* 8-formula-unit CaTiO3 perovskite supercell with 2 La substituted for Ca and 2 Al for Ti, one quasi-random cell, stress-free, space group P1, pseudocubic axes a ≤ b ≤ c, single domain at 0 K and fixed strain: r2SCAN+rVV10 with PBEsol's Born charges and ε∞ (remark: this method missed its lab check; the perovskite cell's tilts and polarity may come from its cation order; the cell is polar, so this may be a frozen ferroelectric's response; r2SCAN+rVV10 overestimates undoped CaTiO3's permittivity) permittivity between fields of ±1 MV/cm (along a) 80.7, polarization induced by 1 MV/cm (along a, in the stiffer sense) 6.44 μC/cm², energy density stored at 1 MV/cm (along a, in the stiffer sense) 2.99 J/cm³, polarization induced by 1 MV/cm (along a, in the softer sense) 7.68 μC/cm², energy density stored at 1 MV/cm (along a, in the softer sense) 3.67 J/cm³
* (111) superlattice composed of the perovskites SrTiO3 and CaHfO3, 1 and 1 cation planes in turn, stress-free, space group Pc, pseudocubic axes a ≤ b ≤ c, single domain at 0 K and fixed strain: r2SCAN+rVV10 with PBEsol's Born charges and ε∞ (remark: this method missed its lab check; the cell is polar, so this may be a frozen ferroelectric's response; omits the quantum motion that keeps real SrTiO3 non-polar) permittivity between fields of ±1 MV/cm (normal to the layers) 45.9, polarization induced by 1 MV/cm (normal to the layers, in the stiffer sense) 3.91 μC/cm², energy density stored at 1 MV/cm (normal to the layers, in the stiffer sense) 1.95 J/cm³, polarization induced by 1 MV/cm (normal to the layers, in the softer sense) 4.05 μC/cm², energy density stored at 1 MV/cm (normal to the layers, in the softer sense) 2.02 J/cm³
* rutile-type TiO2, (100) film at -3% biaxial strain, space group Pnnm, the ideal rutile cell's axes, single domain at 0 K and fixed strain: DFT (LDA) (remark: the same calculation in r2SCAN+rVV10 missed its lab check; undoped rutile TiO2 comes out much too soft) permittivity between fields of ±1 MV/cm (normal to the film) 153, polarization induced by 1 MV/cm (normal to the film) 13.43 μC/cm², energy density stored at 1 MV/cm (normal to the film) 6.37 J/cm³
* perovskite-structured BaSnO3, (001) film at +2% biaxial strain, space group P4/mmm, pseudocubic axes a ≤ b, single domain at 0 K and fixed strain: r2SCAN+rVV10 with PBEsol's Born charges and ε∞ (remark: not checked against measurements) permittivity between fields of ±1 MV/cm (normal to the film) 17.4, polarization induced by 1 MV/cm (normal to the film) 1.45 μC/cm², energy density stored at 1 MV/cm (normal to the film) 0.73 J/cm³
* RP Sr4Ti3O10, (001) film clamped to the lattice of SrRuO3, space group Cmc21, the ideal Ruddlesden-Popper cell's axes a ≤ b, single domain at 0 K and fixed strain: DFT-PBEsol (remark: the same calculation in r2SCAN+rVV10 missed its lab check; functionals disagree on whether it's polar; the cell is polar, so this may be a frozen ferroelectric's response; its symmetry isn't settled) permittivity between fields of ±1 MV/cm (normal to the film) 38.4, polarization induced by 1 MV/cm (normal to the film) 3.31 μC/cm², energy density stored at 1 MV/cm (normal to the film) 1.65 J/cm³
* rock-salt phase of BeO, stress-free, space group Fm-3m, pseudocubic axes a ≤ b ≤ c, single domain at 0 K and fixed strain: DFT-PBEsol (remark: not checked against measurements; the rock-salt cell is probably only metastable; the soft mode is very sensitive to the pseudopotentials) permittivity between fields of ±1 MV/cm (along c) 162, polarization induced by 1 MV/cm (along c) 14.22 μC/cm², energy density stored at 1 MV/cm (along c) 6.22 J/cm³
* rutile-type TiO2, (101) film strained 25% of the way to the lattice of WO2, space group P1, the ideal rutile cell's axes, single domain at 0 K and fixed strain: DFT-PBEsol (remark: the same calculation in r2SCAN+rVV10 missed its lab check; its symmetry isn't settled; undoped rutile TiO2 comes out much too soft) permittivity between fields of ±1 MV/cm (normal to the film) 409, polarization induced by 1 MV/cm (normal to the film, in the stiffer sense) 35.90 μC/cm², energy density stored at 1 MV/cm (normal to the film, in the stiffer sense) 12.57 J/cm³
* perovskite SrTiO3 with 1 Ca for Ti and 1 O vacancy in 8 formula units, lowest arrangement found, stress-free, space group P1, pseudocubic axes a ≤ b ≤ c, single domain at 0 K and fixed strain: DFT-PBEsol (remark: the same calculation in r2SCAN+rVV10 missed its lab check; seems to include a switch that may be irreversible; the cell is polar, so this may be a frozen ferroelectric's response; omits the quantum motion that keeps real SrTiO3 non-polar) permittivity between fields of ±1 MV/cm (along b) 215, polarization induced by 1 MV/cm (along b, in the stiffer sense) 7.35 μC/cm², energy density stored at 1 MV/cm (along b, in the stiffer sense) 3.19 J/cm³, polarization induced by 1 MV/cm (along b, in the softer sense) 30.56 μC/cm², energy density stored at 1 MV/cm (along b, in the softer sense) 6.24 J/cm³
* RP Sr4Zr3O10, stress-free, space group P21/c, the ideal Ruddlesden-Popper cell's axes a ≤ b, single domain at 0 K and fixed strain: DFT (LDA) (remark: not checked against measurements; the Ruddlesden-Popper cell can't hold tilts that may lower it) permittivity between fields of ±1 MV/cm (along b) 30.3, polarization induced by 1 MV/cm (along b) 2.60 μC/cm², energy density stored at 1 MV/cm (along b) 1.31 J/cm³
* BaTiO3 perovskite with 2 La on Ba sites and 1 barium vacancy per 8 f.u., lowest arrangement found, stress-free, space group Cm, pseudocubic axes a ≤ b ≤ c, single domain at 0 K and fixed strain: DFT (LDA) (remark: the same calculation in r2SCAN+rVV10 missed its lab check; functionals disagree on how polar it is; seems to include a switch that may be irreversible; the cell is polar, so this may be a frozen ferroelectric's response) permittivity between fields of ±1 MV/cm (along a) 245, polarization induced by 1 MV/cm (along a, in the stiffer sense) 12.68 μC/cm², energy density stored at 1 MV/cm (along a, in the stiffer sense) 4.65 J/cm³, polarization induced by 1 MV/cm (along a, in the softer sense) 30.60 μC/cm², energy density stored at 1 MV/cm (along a, in the softer sense) 4.68 J/cm³
* perovskite-structured SrZrO3, (110) film at 0% biaxial strain, space group P-1, pseudocubic axes a ≤ b, single domain at 0 K and fixed strain: DFT (LDA) (remark: not checked against measurements) permittivity between fields of ±1 MV/cm (normal to the film) 33.8, polarization induced by 1 MV/cm (normal to the film) 2.91 μC/cm², energy density stored at 1 MV/cm (normal to the film) 1.46 J/cm³
* rutile TiO2 with 2 Al for Ti and 1 O vacancy in 8 formula units, lowest arrangement found, (110) film clamped to the lattice of IrO2, space group Cm, the ideal rutile cell's axes a ≤ b, single domain at 0 K and fixed strain: DFT-PBEsol (remark: the same calculation in r2SCAN+rVV10 missed its lab check; the cell is polar, so this may be a frozen ferroelectric's response; undoped rutile TiO2 comes out much too soft) permittivity between fields of ±1 MV/cm (normal to the film) 30.1, polarization induced by 1 MV/cm (normal to the film, in the stiffer sense) 2.48 μC/cm², energy density stored at 1 MV/cm (normal to the film, in the stiffer sense) 1.23 J/cm³
* rutile TiO2 supercell (8 formula units) with 1 Sn substituting for Ti, (110) film clamped to the lattice of SnO2, space group Cm, the ideal rutile cell's axes a ≤ b, single domain at 0 K and fixed strain: DFT (LDA) (remark: the same calculation in r2SCAN+rVV10 missed its lab check; the cell is polar, so this may be a frozen ferroelectric's response; undoped rutile TiO2 comes out much too soft) permittivity between fields of ±1 MV/cm (normal to the film) 71.6, polarization induced by 1 MV/cm (normal to the film) 6.25 μC/cm², energy density stored at 1 MV/cm (normal to the film) 2.97 J/cm³
* rutile TiO2 with 2 Al for Ti and 1 O vacancy in 8 formula units, lowest arrangement found, (110) film clamped to the lattice of MoO2, space group P1, the ideal rutile cell's axes a ≤ b, single domain at 0 K and fixed strain: DFT-PBEsol (remark: the same calculation in r2SCAN+rVV10 missed its lab check; the field probably drives it into or near another form; the cell is polar, so this may be a frozen ferroelectric's response; undoped rutile TiO2 comes out much too soft) permittivity between fields of ±1 MV/cm (normal to the film) 100, polarization induced by 1 MV/cm (normal to the film, in the stiffer sense) 4.18 μC/cm², energy density stored at 1 MV/cm (normal to the film, in the stiffer sense) 1.90 J/cm³
* perovskite BaTiO3 with 1 Mg for Ba in 8 formula units, stress-free, space group P4mm, pseudocubic axes a ≤ b ≤ c, single domain at 0 K and fixed strain: r2SCAN+rVV10 with PBEsol's Born charges and ε∞ (remark: this method missed its lab check; the cell is polar, so this may be a frozen ferroelectric's response) permittivity between fields of ±1 MV/cm (along b) 116, polarization induced by 1 MV/cm (along b) 10.18 μC/cm², energy density stored at 1 MV/cm (along b) 4.36 J/cm³
* rutile TiO2 with 1 Ce for Ti in 8 formula units, stress-free, space group Cm, the ideal rutile cell's axes a ≤ b, single domain at 0 K and fixed strain: DFT-PBEsol (remark: the same calculation in r2SCAN+rVV10 missed its lab check; functionals disagree on how polar it is; the cell is polar, so this may be a frozen ferroelectric's response; undoped rutile TiO2 comes out much too soft) permittivity between fields of ±1 MV/cm (along c) 145, polarization induced by 1 MV/cm (along c, in the stiffer sense) 11.08 μC/cm², energy density stored at 1 MV/cm (along c, in the stiffer sense) 5.20 J/cm³, polarization induced by 1 MV/cm (along c, in the softer sense) 14.33 μC/cm², energy density stored at 1 MV/cm (along c, in the softer sense) 7.24 J/cm³
* anatase TiO2:Y,Cl (2 Y replacing Ti, 2 Cl replacing O, 8-formula-unit cell), lowest arrangement found, stress-free, space group P-1, the ideal anatase cell's axes a ≤ b, single domain at 0 K and fixed strain: r2SCAN+rVV10 with PBEsol's Born charges and ε∞ (remark: this method missed its lab check; functionals give different forms of the anatase cell) permittivity between fields of ±1 MV/cm (along b) 50.3, polarization induced by 1 MV/cm (along b) 4.37 μC/cm², energy density stored at 1 MV/cm (along b) 2.23 J/cm³
* SrTiO3 perovskite with 2 N on O sites and 1 oxygen vacancy per 8 f.u., lowest arrangement found, stress-free, space group P1, pseudocubic axes a ≤ b ≤ c, single domain at 0 K and fixed strain: DFT (LDA) (remark: the same calculation in r2SCAN+rVV10 missed its lab check; functionals disagree on whether it's polar; the cell is polar, so this may be a frozen ferroelectric's response; omits the quantum motion that keeps real SrTiO3 non-polar) permittivity between fields of ±1 MV/cm (along b) 123, polarization induced by 1 MV/cm (along b, in the stiffer sense) 10.69 μC/cm², energy density stored at 1 MV/cm (along b, in the stiffer sense) 4.37 J/cm³, polarization induced by 1 MV/cm (along b, in the softer sense) 10.98 μC/cm², energy density stored at 1 MV/cm (along b, in the softer sense) 4.70 J/cm³
* rutile-type TiO2 with 1 substitutional Pb on the Ti sublattice and 1 vacancy on the O sublattice per 8-formula-unit cell, lowest arrangement found, stress-free, space group Cm, the ideal rutile cell's axes a ≤ b, single domain at 0 K and fixed strain: DFT-PBEsol (remark: the same calculation in r2SCAN+rVV10 missed its lab check; the rutile cell is partly reconstructed; the cell is polar, so this may be a frozen ferroelectric's response; undoped rutile TiO2 comes out much too soft) permittivity between fields of ±1 MV/cm (along c) 65.4, polarization induced by 1 MV/cm (along c, in the stiffer sense) 5.40 μC/cm², energy density stored at 1 MV/cm (along c, in the stiffer sense) 2.61 J/cm³, polarization induced by 1 MV/cm (along c, in the softer sense) 6.00 μC/cm², energy density stored at 1 MV/cm (along c, in the softer sense) 3.02 J/cm³
* rutile TiO2 supercell (8 formula units) with 1 Ge substituting for Ti, (101) film clamped to the lattice of MoO2, space group P1, the ideal rutile cell's axes, single domain at 0 K and fixed strain: DFT (LDA) (remark: the same calculation in r2SCAN+rVV10 missed its lab check; the cell is polar, so this may be a frozen ferroelectric's response; undoped rutile TiO2 comes out much too soft) permittivity between fields of ±1 MV/cm (normal to the film) 107, polarization induced by 1 MV/cm (normal to the film, in the stiffer sense) 8.99 μC/cm², energy density stored at 1 MV/cm (normal to the film, in the stiffer sense) 4.41 J/cm³
* perovskite SrHfO3:Mg,Nb (1 Mg_Hf + 2 Nb_Hf per 8 f.u.), lowest arrangement found, stress-free, space group P-1, pseudocubic axes a ≤ b ≤ c, single domain at 0 K and fixed strain: DFT (LDA) (remark: not checked against measurements) permittivity between fields of ±1 MV/cm (along b) 35.8, polarization induced by 1 MV/cm (along b) 3.08 μC/cm², energy density stored at 1 MV/cm (along b) 1.54 J/cm³
* rutile-phase TiO2 containing 1 Ca and 2 Ta in place of Ti atoms per 16 formula units, lowest arrangement found, stress-free, space group P1, the ideal rutile cell's axes a ≤ b, single domain at 0 K and fixed strain: DFT-PBEsol (remark: the same calculation in r2SCAN+rVV10 missed its lab check; the rutile cell can't hold a distortion that may lower it; functionals disagree on how polar it is; the field probably drives it into or near another form; the cell is polar, so this may be a frozen ferroelectric's response; undoped rutile TiO2 comes out much too soft) permittivity between fields of ±1 MV/cm (along c) 379, polarization induced by 1 MV/cm (along c, in the stiffer sense) 21.05 μC/cm², energy density stored at 1 MV/cm (along c, in the stiffer sense) 9.38 J/cm³, polarization induced by 1 MV/cm (along c, in the softer sense) 45.87 μC/cm², energy density stored at 1 MV/cm (along c, in the softer sense) 24.10 J/cm³
* anatase-type TiO2 with Ti-site co-doping by 1 Ga and 1 V per 8 formula units, lowest arrangement found, stress-free, space group P-42m, the ideal anatase cell's axes a ≤ b, single domain at 0 K and fixed strain: DFT (LDA) (remark: the same calculation in r2SCAN+rVV10 missed its lab check) permittivity between fields of ±1 MV/cm (along b) 50.0, polarization induced by 1 MV/cm (along b) 4.33 μC/cm², energy density stored at 1 MV/cm (along b) 2.16 J/cm³
* rutile TiO2 with 2 Ge for Ti in 8 formula units, one quasi-random cell, stress-free, space group Imm2, the ideal rutile cell's axes a ≤ b, single domain at 0 K and fixed strain: DFT (LDA) (remark: the same calculation in r2SCAN+rVV10 missed its lab check; functionals disagree on whether it's polar; undoped rutile TiO2 comes out much too soft) permittivity between fields of ±1 MV/cm (along b) 151, polarization induced by 1 MV/cm (along b) 13.26 μC/cm², energy density stored at 1 MV/cm (along b) 5.15 J/cm³